Computed values

Task: estimate the Tersoff (force field) result for GeSi3 (Cmcm) (-2.25% biaxial strain in the (001) plane).
Answer: strain energy per atom 13.18 meV atom⁻¹ and average in-plane stress (tensile positive) -4.681 GPa

Task: estimate the r2SCAN meta-GGA result for Ni2Al (Cmc21).
Answer: ΔH_f -0.31 eV per atom

Task: estimate the r²SCAN-L result for SrZn2AgGa (I4mm).
Answer: density of states within about 0.2 eV of the Fermi energy 0.477 states/eV per atom

Q: What does r2SCAN meta-GGA give for ScYTl2Te3S (Pm)?
A: The hole effective mass (harmonic mean over directions) is 0.268 mₑ.

Task: estimate the AM05 result for Heusler MnCo2Si (Fm-3m).
Answer: calculated energy band gap 0.00 eV
Experiment gives MnCo2Si (Fm-3m) a band gap of 0 eV (full-Heusler, metallic, no gap).

Q: What does OFR2 give for MoVSi (P4/nmm)?
A: The ΔH_f is -0.38 eV per atom.

Q: What does CHGNet 0.3.0 (machine-learned potential) give for FeTaF6 (Fm-3m)?
A: The frequency of the lowest Γ-point optical mode (negative values denote imaginary frequencies) is -55.23 cm-1.

Task: estimate the DFT (PBEsol) result for PbCdSn2Se4 (P2/m) ((001) in-plane biaxial strain of +1.6%).
Answer: frequency of the lowest Γ-point optical mode (negative values denote imaginary frequencies) 32.24 cm-1

Task: estimate the DFT (PBEsol) result for Mg5ZnO6 (P4/mmm) (+1% biaxial strain in the (001) plane).
Answer: calculated energy band gap 2.76 eV

Task: estimate the MS2 result for BaAuMg2Si (I4mm).
Answer: ΔH_f -0.47 eV per atom

Q: What does DFT (PBEsol) give for Ca4Pd4ZnCd (C2/m)?
A: The mean atomic volume is 21.4 Å³ per atom.

Task: estimate the DFT-LDA result for VP2 (C2/m).
Answer: ΔH_f -0.76 eV per atom